Computed values

We ran PBEsol on a thin film exposing the (110) face of Au3Hf2 (thickness t ≈ 7 Å) and found that its theoretical band gap is 0.00 eV.
When rhombohedral CuO2Br (11-20) in No. 166 (6.3 Å slab) is calculated with PBEsol+DMFT, the maximum PM-phase persistent d-shell moment is 0.541 μB, the max. d-shell μ_inst is 0.967 μB and the quasiparticle mass enhancement is 2.040.
We ran LDA on orthorhombic nickel bismuthide (100) in No. 63 (7.4 Å slab) (remark: doubtful: it includes the strain energy of another functional's geometry) and found that its surface energy is 1.07 J m⁻².
When a neutral vacancy on the N sublattice (v_N) (next to 6 Zr) in trigonal VZr2CN2 in No. 156 (24-atom simulation cell) is calculated with PBEsol+DMFT, the maximum PM-phase persistent d-shell moment is 0.649 μB and the max. d-shell μ_inst is 1.919 μB.
When a sheet of PbMnBr4 in P2/m (3 layers) is calculated with r2SCAN+rVV10, the cleaving energy is 0.20 J m⁻².
When cubic CaSrSi (110) in No. 216 (10.4 Å slab) is calculated with evGW0@r2SCAN, the theoretical band gap is 1.25 eV.
When orthorhombic ZnAg6Au5 (001) in No. 71 (12.0 Å slab) is calculated with r2SCAN+D4, the average DOS within approximately ±0.2 eV of the Fermi level is 0.253 states/eV per atom.
When a thin film exposing the (110) face of ytterbium disilicate (thickness of about 11 Å, with substitution of the outermost O by Se) is calculated with r²SCAN (remark: 4f levels left out), the conduction band minimum below the vacuum level is 2.99 eV.
We ran SCAN+rVV10 on triclinic Pd2CuPt3Rh3Ti3 in No. 2 (remark: doubtful: it includes the strain energy of another functional's geometry) and found that its formation enthalpy is -0.85 eV/atom.
We ran revM06 on orthorhombic ZrI2Cl in No. 38 and found that its theoretical energy separation between the highest filled and lowest empty states is 2.632 eV.
When tetragonal AlCu2Ta in No. 123 is calculated with PET-OMat-S (machine-learned potential), the average volume per atom is 14.0 Å^3/atom.
We ran PBEsol on neutral vanadium on the W site in cubic WV2 in No. 227 (24-atom simulation cell) and found that its average DOS within approximately ±0.4 eV of the Fermi level is 0.600 states/eV per atom.